{"compound": "CoFeB(233) surface", "space_group": "Ima2", "method": "r²SCAN", "surface energy [J/m²]": 2.8}
{"compound": "HfSb2(321) surface", "space_group": "I4/mcm", "method": "r2SCAN+rVV10", "surface energy [J/m²]": 1.3}
{"compound": "GeI2(21-30) surface", "space_group": "P6_3/m", "method": "r2SCAN+rVV10", "surface energy [J/m²]": 0.2}
{"compound": "monoclinic CuO", "space_group": "C2/c", "system": "(101) surface", "method": "r2SCAN+U+rVV10", "surface energy [J/m²]": 1.6}
{"compound": "InMg2CuS4(101) surface", "space_group": "I-42m", "method": "r²SCAN", "surface energy [J/m²]": 0.7}
{"compound": "Sc5CN4(310) surface", "space_group": "I4/m", "method": "r²SCAN", "surface energy [J/m²]": 1.3}
{"compound": "SnS(310) surface", "space_group": "P2_13", "method": "r2SCAN+rVV10", "surface energy [J/m²]": 0.4}
{"compound": "FeCrTa2C3(201) surface", "space_group": "Cm", "method": "r²SCAN", "surface energy [J/m²]": 1.9}
{"compound": "AgZnInSe3", "space_group": "Cm", "system": "(51-2) surface", "method": "r2SCAN+rVV10", "surface energy [J/m²]": 0.5}
{"compound": "GaFe2(103) surface", "space_group": "I4/mmm", "method": "r²SCAN", "surface energy [J/m²]": 1.9}
{"compound": "Zn3Cs4F10(021) surface", "space_group": "Cmce", "method": "r²SCAN", "surface energy [J/m²]": 0.4}
{"compound": "TiGeF6(010) surface", "space_group": "P1", "method": "r²SCAN", "surface energy [J/m²]": 0.2}
{"compound": "ThCuLaBaS5(111) surface", "space_group": "Fmmm", "method": "r²SCAN", "surface energy [J/m²]": 0.6}
{"compound": "BiLuNa2Te4(10-1) surface", "space_group": "P2/m", "method": "r2SCAN+rVV10", "surface energy [J/m²]": 0.4}
{"compound": "NaGe10MoTe8Se4", "space_group": "P3m1", "system": "(10-12) surface", "method": "r²SCAN", "surface energy [J/m²]": 0.2}
{"compound": "Zr2Si3(101) surface", "space_group": "Pmma", "method": "r²SCAN", "surface energy [J/m²]": 1.7}
{"compound": "RhAcSi3(010) surface", "space_group": "C2/m", "method": "r²SCAN", "surface energy [J/m²]": 1.1}
{"compound": "RaSnAs2", "space_group": "I4/mcm", "system": "(111) surface", "method": "r2SCAN+rVV10", "surface energy [J/m²]": 0.6}
{"compound": "Sr2NiSi2", "space_group": "C2/m", "system": "(001) surface, no spin", "method": "r²SCAN", "surface energy [J/m²]": 0.6}
{"compound": "WNiN2(0001) surface", "space_group": "P6_3/mmc", "method": "r²SCAN", "surface energy [J/m²]": 2.4}
{"compound": "CsGeOF(010) surface", "space_group": "Pna2_1", "method": "r²SCAN", "surface energy [J/m²]": 0.2}
{"compound": "Bi3Sr5(0001) surface", "space_group": "P6_3/mcm", "method": "r2SCAN+rVV10", "surface energy [J/m²]": 0.6}
{"compound": "SbO5P(110) surface", "space_group": "C2/c", "method": "r²SCAN", "surface energy [J/m²]": 1.0}
{"compound": "Re3W4Ta3Li4N16(210) surface", "space_group": "Amm2", "method": "GGA-PBEsol", "surface energy [J/m²]": 2.3}